Computed values

Calculations on ordered InP0.2As0.4Sb0.4 (Imm2, no. 44) with PET-OMat-S (machine-learned potential) (remark: without LO-TO splitting) yield a highest-frequency Γ mode without LO–TO splitting of 288 cm⁻¹.
With DFT-PBEsol, we obtain for MoW2Nb3 (P4mm, no. 99) (remark: without LO-TO splitting) a highest-frequency Γ mode without LO–TO splitting of 258 cm⁻¹.